r2SCAN run on CaSeO4 (space group I41/a) finished: rigidity modulus = 43 GPa, elastic modulus (E) = 111 GPa
r2SCAN+rVV10 run on Ca3Se2Cl2 (space group R-3m) finished: rigidity modulus = 20 GPa, elastic modulus (E) = 49 GPa
r2SCAN run on Sc3TaN4 (space group R-3m) finished: rigidity modulus = 167 GPa, elastic modulus (E) = 408 GPa
r2SCAN run on Hf3AlC2 MAX phase (space group P63/mmc) finished: rigidity modulus = 131 GPa, elastic modulus (E) = 311 GPa
r2SCAN run on PdTl2As (space group R3m) finished: rigidity modulus = 10 GPa, elastic modulus (E) = 28 GPa
r2SCAN run on Ca₃Ir₂Ge₂ (space group Pbcm, orthorhombic) finished: rigidity modulus = 41 GPa, elastic modulus (E) = 104 GPa
r2SCAN run on TiNb₆Mo₃ (space group P2₁/m, monoclinic) finished: rigidity modulus = 55 GPa, elastic modulus (E) = 152 GPa
r2SCAN run on W7TeO24 (space group P1) finished: rigidity modulus = 55 GPa, elastic modulus (E) = 123 GPa